Simulation summary

PBEsol on HSE06 geometries gives a Na atom occupying an In lattice site (NaIn) in zincblende InP (charge -1, spin 1/2, about C3v symmetry, nucleus: P with 3 In at 2.50 to 2.51 Å and 1 Na at 2.66 Å, 4.55 Å from the atom with the most spin, mean of 3 alike) a net spin on the atom (in its Voronoi cell) of 0.027 electrons.
r2SCAN+rVV10 gives one H2 molecule in In2O3 in the amorphous state (most favorable site in one cell, center to nearest glass atom 2.08 Å before insertion, shortest contact after insertion 1.89 Å for H–O, no thermal motion) (remark: a learned potential made the glass; for the intact gas, which may also react with the glass) a harmonic wavenumber of the guest with the glass held still (highest mode) of 3970 cm-1, a harmonic wavenumber of the guest with the glass held still (2nd highest mode) of 910 cm-1, a harmonic wavenumber of the guest with the glass held still (3rd highest mode) of 760 cm-1, a harmonic wavenumber of the guest with the glass held still (4th highest mode) of 590 cm-1, a harmonic wavenumber of the guest with the glass held still (5th highest mode) of 440 cm-1 and a harmonic wavenumber of the guest with the glass held still (6th highest mode) of 420 cm-1.
PBEsol on HSE06 geometries predicts that C on N's site next to Zr on Al's site in wurtzite AlN (space group P63mc) (charge -1, spin 1/2, about Cs symmetry, nucleus: C with 3 Al at 1.89 to 1.91 Å and 1 Zr at 2.14 Å, part of the defect, 2.14 Å from the atom with the most spin) (remark: rough, as it's sensitive to the k-mesh) has an isotropic ¹³C hyperfine coupling a of -2.36 MHz and an axial ¹³C hyperfine coupling b (A∥ = a + 2b) of 1.51 MHz.
r²SCAN predicts that a Ga atom (bonded to 4 O; 3.24 Å from the defect) at interstitial H (charge +1; as a hydroxyl; nearest metals Ga at 2.4 Å, Ga at 2.4 Å, Ga at 2.4 Å, Ga at 2.5 Å and Ga at 2.9 Å) in amorphous ternary oxide containing gallium and zinc in a mole ratio of 5 to 1 (remark: such values missed their lab check; a learned potential made the glass) has a quadrupole coupling C_Q of ⁷¹Ga of -11.1 MHz and a field-gradient asymmetry η of 0.88.
r2SCAN-D4//ωB97X-D3(BJ) gives the product complex for the gas-phase protonolysis reaction TaHF4 + H2 → TaH2F3 + HF (singlet state) (remark: not checked against measurements) an enthalpy at 298 K relative to the separated reactants of 155.9 kJ/mol.
one-shot HSE06 on r2SCAN+rVV10 orbitals and geometries predicts that a free-standing (101) slab of nonpolar orthorhombic (Pbcn) HfO2 with 8 cation layers (H2O adsorbed on both surfaces at 2 per 41 Å² each, indexed to lattice parameters 4.9, 5.7 and 5.2 Å) (remark: not checked against measurements; sensitive to the arrangement of H; the k-mesh can miss a band edge) has an ionisation energy (mean of both faces) of 7.73 eV, an electron affinity (mean of both faces) of 1.17 eV and a calculated band gap (counting any surface states) of 6.56 eV.
rev-vdW-DF2 gives the reaction cyclo[CH(SiCl2)CHCHCHCH]* → cyclo[CH(SiCl)CHCHCHCH]* + Cl* on Si-terminated HfSi(210) (axes b < c < a) (remark: this method missed its lab check) an activation barrier from the adsorbed reactant of 0.05 eV.
RPBE//r2SCAN+rVV10 predicts that the etch reaction PdCl2(s) + 2 NMe3(g) → PdCl2(NMe3)2(g) of bulk PdCl2 (space group Pnnm) (remark: only r2SCAN+rVV10 has a lab check's verdict) has an overall reaction energy per atom removed of -0.72 eV.
r2SCAN ΔSCF on r2SCAN+rVV10 geometries predicts that an As atom (bonded to 3 H, and to Al of the surface) of intact adsorbed AsH3 on Al2O3 (amorphous, 7.2 surface F per nm²) (adsorbed at a surface density of 0.90 × 10¹⁴ per cm²) (remark: not checked against measurements; one small patch, and a learned potential made the glass; the surface is metastable, as it has a lower form) has a core-level As 3d5/2 binding-energy shift (relative to As bonded to 3 H in gaseous AsH3) of 1.14 eV, an initial-state part of the As 3d5/2 shift (relative to As bonded to 3 H in gaseous AsH3) of 2.20 eV and a final-state (screening) part of the As 3d5/2 shift (relative to As bonded to 3 H in gaseous AsH3) of -1.06 eV.
r2SCAN ΔSCF on HSE06 geometries predicts that a Ge atom (bonded to 3 Ge at 2.49 to 2.50 Å; 3.9 Å from the defect's centre; 0.6 Å into the Ge from the interface) at interstitial H (charge -1; 2.6 Å into the amorphous GeO2 from the interface) in a stack of GeO2 layer on the (001) surface of germanium (remark: atoms' shifts narrowly missed their lab check; one small model of the interface; atoms move off their sites; the H stays a proton, with its electrons on the stack's own atoms) has a core-level Ge 2p binding-energy shift (relative to the mean line inside the Ge without the defect) of -1.05 eV.
HSE predicts that Be on Ga's site next to a vacancy of Ga in wurtzite GaN (space group P63mc) (charge -1, spin 3/2, about C1 symmetry, nucleus: Ga with 4 N at 1.93 to 1.95 Å, 3.93 Å from the atom with the most spin) (remark: the isotropic part lacks core polarization) has a principal ⁶⁹Ga hyperfine value (smallest in size) of -30.3 MHz, a principal ⁶⁹Ga hyperfine value (middle in size) of -32.7 MHz and a principal ⁶⁹Ga hyperfine value (largest in size) of -33.6 MHz.
r²SCAN gives an O atom (bonded to 2 In and 1 Ga; 3.18 Å from the defect) at an O vacancy holding one H (charge +1; as H on metal; the missing O was bonded to 1 In and 2 Ga; nearest metals Ga at 2.0 Å, In at 2.1 Å, Ga at 3.0 Å, Ga at 3.1 Å and Ga at 3.6 Å) in amorphous ternary oxide containing indium and gallium in a mole ratio of 1 to 5 (remark: not checked against measurements; a learned potential made the glass; without the cell's charged background, about 0.2 eV higher per unit of positive charge; with the core hole its sign may differ) an initial-state O 1s binding-energy shift (relative to its element's mean in the defect-free film) of -0.05 eV and an initial-state O 1s binding-energy shift (relative to the same atom without the defect) of 0.21 eV.